Simulation summary

Formula & Space group & Case & Method & Remark & Result \\
\hline
Ti2Nb8Ge3Si3 & P1 & neutral Ti-on-Si antisite (site 1 of 2), 32-atom cell & HSE06 & - & near-Fermi-level density of states (DOS, window half-width ≈ 0.4 eV) 0.490 states/eV per atom \\
(110) PdAl surface & P2₁3, #198 & slab thickness = 10.3 Å & HSE06 & doubtful: it includes the strain energy of another functional's geometry & surface energy 1.86 J m⁻² \\
Ba₂Ga₂Al₂Se₇S & Cm, #8 & - & PET-OMAD-S+D3(BJ) (machine-learned potential) & - & isotropic aggregate V_S 1.924 km s⁻¹; Debye temperature Θ_D from the average sound velocity 214.7 K \\
Ir₄NbSn₇ & Immm, #71 & pair in the close arrangement & HSE06 & doubtful: it includes the strain energy of another functional's geometry & pair interaction energy (negative = attractive) 0.195 eV \\
VTeSe₄ & C2/m, #12 & two-dimensional crystal, 3-layer-thick film & r2SCAN+D3(BJ) & - & theoretical band gap 0.00 eV \\
AgCuIn2Bi2 & F222 & neutral Ag vacancy, 36-atom cell, from the pure elements & HSE06 & doubtful: it includes the strain energy of another functional's geometry & defect formation energy 0.13 eV \\
NiAs-type TiSe & P63/mmc & Li substituting for Ti, 1 in 18 & HSE06 & - & near-Fermi-level density of states (DOS, window half-width ≈ 0.4 eV) 0.474 states/eV per atom \\
Cd4AlZn7S12 & P3m1 & far pair & LDA & doubtful: it includes the strain energy of another functional's geometry & pair interaction energy (negative = attractive) -0.048 eV \\
Hf₅Sn₃B₄N₄ & Cm, #8 & - & AM05 & doubtful: it includes the strain energy of another functional's geometry & ΔE_mix vs. Cmcm Hf₂BN and Cmcm Sn₂BN -14.52 meV/atom \\
In2Al2P3As & P3m1 & (11-20) surface, 6.1 Å film & sX-LDA & - & theoretical band gap 1.50 eV \\
delafossite CuGaO₂ & - & rhenium incorporated on the gallium sublattice (ReGa), doped with 14.3% rhenium & r2SCAN & doubtful: the run may have ended in a false, metastable or unconverged electronic or spin state & total spin moment m_s of the cell 2.074 μ_B; largest local spin magnetic moment μ_spin 1.310 μ_B \\
(101̄0) Sc₆Zr₂Ag surface & P6̄2m, #189 & slab thickness = 14.6 Å & PBEsol & - & surface energy 1.61 J m⁻² \\
(112̄0) B₄PAs₂Sb surface & R3m, #160 & slab thickness = 6.8 Å & LDA & doubtful: it includes the strain energy of another functional's geometry & surface energy 1.59 J m⁻² \\
Au₂Ga₂Sb & P6₃/mmc, #194 & neutral gold antisite on the antimony site (AuSb), supercell size: 30 atoms & PBEsol & - & near-Fermi-level density of states (DOS, window half-width ≈ 0.4 eV) 0.349 states/eV per atom \\
RbAlS₂ & C2/c, #15 & - & HSE06+BSE & - & reflectance at 589 nm 11.78 %; real refractive index (589 nm) 2.045 \\
(100) CaScTaIr₂ surface & I4̄m2, #119 & slab thickness = 4.3 Å & r2SCAN & - & theoretical band gap 0.00 eV \\
HfRh₃B & Pm3̄m, #221 & scandium incorporated on the hafnium sublattice (ScHf), 1 out of 7 & r2SCAN & - & lattice constant a 4.096 Å; mean dopant-site bond length (CN = 12) 2.930 Å; change in cell volume per atom -0.039 % \\
Ag2FeCuAs2O8 & P-4 & - & PBEsol & - & magnetic moment 0.36 Bohr magnetons per atom \\
W₂TiMoSe₈ & Cm, #8 & tantalum incorporated on the tungsten sublattice (TaW) (site 2 of 2), 1 out of 4 & r2SCAN+D3(BJ)-ATM & - & near-Fermi-level density of states (DOS, window half-width ≈ 0.4 eV) 0.424 states/eV per atom \\
BaCaGa6SiGe & Amm2 & - & PET-OMat-S (machine-learned potential) & - & bulk modulus B 50 GPa \\
Zr₃C₂ & R3̄m, #166 & neutral zirconium-site vacancy (VZr) (6-fold site), supercell size: 35 atoms & HISS & - & near-Fermi-level density of states (DOS, window half-width ≈ 0.4 eV) 0.433 states/eV per atom \\
(100) CdHg₂Se₂Te surface & Cmc2₁, #36 & slab thickness = 13.2 Å & HSE06 & - & ionization potential 5.82 eV \\
(001) ScGe surface & Pnma, #62 & slab thickness = 8.1 Å & r2SCAN+SOC & - & surface energy 1.72 J m⁻² \\
(112̄0) Ti₄SnBiN₂ surface & P6̄m2, #187 & slab thickness = 8.0 Å & r2SCAN & - & near-Fermi-level density of states (DOS, window half-width ≈ 0.2 eV) 0.578 states/eV per atom \\